Simulation summary

compound; case; method; remark; result
pristine tungsten (110) substrate; "Mo atom (in F5Mo; bonded to 5 F, and to 2 W of the surface) of the adsorbed product of the step MoF6 → MoF5* + F*, adsorption density 0.88 nm⁻²"; r2SCAN+rVV10; the product may have lower forms; "min. Mo-F bond distance 1.89 Å; largest bond length d(Mo–F) 2.07 Å; Mo(adsorbate)-W(surface) bond distance 2.66 Å; height above the topmost non-hydrogen atom of the adsorbate-free surface 2.1 Å"
clean α-Al2O3(0001) surface; "Mo atom (in F4Mo; bonded to 4 F, and to 3 O of the surface) of reacted MoF6 (split into F4Mo (on Al and O) and 2 × F (on Al)), adsorption density 0.73 nm⁻²"; r2SCAN+rVV10; other products may be lower; "min. Mo-F bond distance 1.82 Å; largest bond length d(Mo–F) 2.18 Å; length of the shortest bond from molybdenum to surface oxygen 1.83 Å; max. Mo-O bond length (adsorbate-substrate) 2.14 Å; height above the topmost non-hydrogen atom of the adsorbate-free surface 1.5 Å"